[CCSD(T) (Psi4, jul-cc-pV(D+d)Z)] CFI insertion into H3C-GeH3: ΔE‡ for insertion = 90.01 kJ/mol, net energy change from reactants to products = -274.94 kJ/mol, ΔE_ST of the inserting species = 111.63 kJ/mol
[OrbMol (a learned potential, on PBE0 structures)] GaF insertion into H3Si-SiH3: ΔE‡ for insertion = 197.12 kJ/mol, net energy change from reactants to products = -7.32 kJ/mol, ΔE_ST of the inserting species = 126.19 kJ/mol